First-principles data

At the DFT-PBEsol level, ZnCaGe (space group P4/nmm, no. 129) shows an elastic constant C33 of 98.73 GPa, an elastic constant C44 of 37.93 GPa, a resistivity times mean free path, ρλ (mean over directions) of 37.61 10⁻¹⁶ Ω m², a resistivity times mean free path, ρλ (in the basal plane) of 29.75 10⁻¹⁶ Ω m², a Poisson's ratio (Hill average) of 0.229 and a longitudinal speed of sound in a polycrystal of 4.748 km/s.
At the DFT-PBEsol level, VCsCl6 (space group R-3, no. 148) shows an elastic constant C33 of 26.52 GPa, an elastic constant C44 of 3.71 GPa, a Poisson's ratio (Hill average) of 0.305, a longitudinal speed of sound in a polycrystal of 2.353 km/s, a transverse speed of sound in a polycrystal of 1.246 km/s and an elastic Debye temperature of 138.6 K.
At the DFT-PBEsol level, NaRbAu2 (space group P4/mmm) shows an elastic constant C33 of 54.28 GPa, an elastic constant C44 of 14.20 GPa and a Poisson's ratio (Hill average) of 0.303.
According to DFT-PBEsol, ZnAg2Sc3 (space group P4/mmm, no. 123) has an elastic constant C33 of 116.8 GPa, an elastic constant C44 of 56.18 GPa, a Poisson's ratio (Hill average) of 0.311, a longitudinal speed of sound in a polycrystal of 4.796 km/s, a transverse speed of sound in a polycrystal of 2.510 km/s and an elastic Debye temperature of 314.0 K.
At the DFT-PBEsol level, Rh3Zr2Mg (space group P4/mmm, no. 123) shows an elastic constant C33 of 228.3 GPa, an elastic constant C44 of 53.97 GPa, a Drude plasma energy (mean over directions) of 4.093 eV, a Drude plasma energy (in the basal plane) of 4.588 eV, a Drude plasma energy (along c) of 2.853 eV and a resistivity times mean free path, ρλ (mean over directions) of 13.52 10⁻¹⁶ Ω m².
At the DFT-PBEsol level, Sc2BaAs2 (space group I4/mmm, no. 139) shows an elastic constant C33 of 64.00 GPa, an elastic constant C44 of 23.23 GPa, a Drude plasma energy (mean over directions) of 2.880 eV, a Drude plasma energy (in the basal plane) of 2.615 eV, a Drude plasma energy (along c) of 3.348 eV and a resistivity times mean free path, ρλ (mean over directions) of 17.52 10⁻¹⁶ Ω m².
At the DFT-HSE06 level, YCuTl5 (space group P4/mmm) shows an elastic constant C33 of 74.50 GPa, an elastic constant C44 of 6.95 GPa, a Poisson's ratio (Hill average) of 0.386, a longitudinal speed of sound in a polycrystal of 2.411 km/s, a transverse speed of sound in a polycrystal of 1.040 km/s and an elastic Debye temperature of 118.8 K.
According to DFT-PBEsol, Hf2ZrC2N (space group I4mm) has an elastic constant C33 of 556.4 GPa, an elastic constant C44 of 179.6 GPa, a Drude plasma energy (mean over directions) of 5.483 eV, a Drude plasma energy (in the basal plane) of 5.541 eV, a Drude plasma energy (along c) of 5.365 eV and a resistivity times mean free path, ρλ (mean over directions) of 13.56 10⁻¹⁶ Ω m².
At the DFT-PBEsol level, Ga3Rh2Ni (space group P4/mmm, no. 123) shows an elastic constant C33 of 234.6 GPa, an elastic constant C44 of 81.54 GPa, a Drude plasma energy (mean over directions) of 4.931 eV, a Drude plasma energy (in the basal plane) of 5.243 eV, a Drude plasma energy (along c) of 4.237 eV and a resistivity times mean free path, ρλ (mean over directions) of 11.89 10⁻¹⁶ Ω m².
At the DFT-PBEsol level, La4Lu2O9 (space group P3m1) shows an elastic constant C33 of 148.6 GPa, an elastic constant C44 of 67.53 GPa, a Poisson's ratio (Hill average) of 0.384, a longitudinal speed of sound in a polycrystal of 4.736 km/s, a transverse speed of sound in a polycrystal of 2.054 km/s and an elastic Debye temperature of 281.2 K.
At the DFT-PBEsol level, strontium thioaluminate (space group I422, no. 97) shows an elastic constant C33 of 126.7 GPa, an elastic constant C44 of 25.24 GPa, a Poisson's ratio (Hill average) of 0.241, a longitudinal speed of sound in a polycrystal of 5.106 km/s, a transverse speed of sound in a polycrystal of 2.982 km/s and an elastic Debye temperature of 347.4 K.
According to optB88-vdW, SrGaN (space group P4/nmm) has an elastic constant C33 of 184.7 GPa, an elastic constant C44 of 29.81 GPa, a Poisson's ratio (Hill average) of 0.231, a longitudinal speed of sound in a polycrystal of 4.797 km/s, a transverse speed of sound in a polycrystal of 2.837 km/s and an elastic Debye temperature of 349.2 K.
At the DFT-PBEsol level, PbSrP (space group P4/nmm, no. 129) shows an elastic constant C33 of 89.46 GPa, an elastic constant C44 of 17.35 GPa, a Poisson's ratio (Hill average) of 0.271, a longitudinal speed of sound in a polycrystal of 3.424 km/s, a transverse speed of sound in a polycrystal of 1.919 km/s and an elastic Debye temperature of 206.8 K.
At the DFT-HSE06 level, Au5Ta (space group P4/mmm, no. 123) shows an elastic constant C33 of 199.0 GPa, an elastic constant C44 of 59.04 GPa, a Poisson's ratio (Hill average) of 0.379, a longitudinal speed of sound in a polycrystal of 3.464 km/s, a transverse speed of sound in a polycrystal of 1.530 km/s and an elastic Debye temperature of 198.1 K.
At the DFT-PBEsol level, otavite (cadmium carbonate) (space group R-3c, no. 167) (at 6 gigapascals) shows an elastic constant C33 of 120.1 GPa, an elastic constant C44 of 42.84 GPa, a Poisson's ratio (Hill average) of 0.368, a longitudinal speed of sound in a polycrystal of 5.873 km/s, a transverse speed of sound in a polycrystal of 2.685 km/s and an elastic Debye temperature of 406.8 K.
At the rVV10 level, LaHAt2 (space group P63/mmc, no. 194) shows an elastic constant C33 of 36.38 GPa, an elastic constant C44 of 8.35 GPa and a Poisson's ratio (Hill average) of 0.265.
According to DFT-r2SCAN, CdSb2 (space group I4122, no. 98) has an elastic constant C33 of 64.14 GPa, an elastic constant C44 of 25.35 GPa and a Poisson's ratio (Hill average) of 0.293.
According to DFT-PBEsol, TiRu2RhAl2 (space group P4mm) has an elastic constant C33 of 380.9 GPa, an elastic constant C44 of 103.6 GPa, a Drude plasma energy (mean over directions) of 4.609 eV, a Drude plasma energy (in the basal plane) of 4.606 eV, a Drude plasma energy (along c) of 4.617 eV and a resistivity times mean free path, ρλ (mean over directions) of 14.02 10⁻¹⁶ Ω m².
At the rVV10 level, LaFBrI (space group R3m, no. 160) shows an elastic constant C33 of 30.30 GPa, an elastic constant C44 of 7.37 GPa and a Poisson's ratio (Hill average) of 0.297.
At the DFT-PBEsol level, Ga6NP4As (space group R3) shows an elastic constant C33 of 201.1 GPa, an elastic constant C44 of 43.71 GPa, a highest zone-centre vibration of the computed cell of 503.7 cm⁻¹, a Poisson's ratio (Hill average) of 0.250, a Vickers hardness (empirical estimate) of 8.196 GPa and a longitudinal speed of sound in a polycrystal of 5.900 km/s.
According to DFT-PBEsol, Sc2YS3 (space group P-3m1, no. 164) has an elastic constant C33 of 148.3 GPa, an elastic constant C44 of 90.94 GPa, a Drude plasma energy (mean over directions) of 6.265 eV, a Drude plasma energy (in the basal plane) of 6.157 eV, a Drude plasma energy (along c) of 6.476 eV and a resistivity times mean free path, ρλ (mean over directions) of 9.788 10⁻¹⁶ Ω m².
According to DFT-PBEsol, TaSiSb (space group P4/nmm, no. 129) has an elastic constant C33 of 285.2 GPa, an elastic constant C44 of 107.4 GPa, a Drude plasma energy (mean over directions) of 2.593 eV, a Drude plasma energy (in the basal plane) of 2.594 eV, a Drude plasma energy (along c) of 2.593 eV and a resistivity times mean free path, ρλ (mean over directions) of 36.40 10⁻¹⁶ Ω m².
At the DFT-HSE06 level, PbSn2Si5 (space group P-42m, no. 111) shows an elastic constant C33 of 112.0 GPa, an elastic constant C44 of 55.61 GPa, a Poisson's ratio (Hill average) of 0.228, a longitudinal speed of sound in a polycrystal of 5.198 km/s, a transverse speed of sound in a polycrystal of 3.084 km/s and an elastic Debye temperature of 344.9 K.
At the DFT-PBEsol level, LuBaO6Cl (space group P312, no. 149) shows an elastic constant C33 of 98.01 GPa, an elastic constant C44 of 30.70 GPa, a Poisson's ratio (Hill average) of 0.332, a longitudinal speed of sound in a polycrystal of 4.868 km/s, a transverse speed of sound in a polycrystal of 2.444 km/s and an elastic Debye temperature of 334.6 K.